Compound & System & Theory & Remark & Fermi level, counted upwards from the conduction band minimum, at which the ion takes two electrons and parts into a neutral O vacancy and a distant ion (charge +1) [eV] \\
\hline
F occupying the oxygen site in a-InGaZnO4 & O site, originally CN = 3 with r(O–Ga) = 1.84, 1.88 Å and r(O–Zn) = 2.03 Å & DD-PBE0 & a learned potential made the glass; not checked against measurements; one site in one model; includes a lasting rearrangement of the glass & 0.01 \\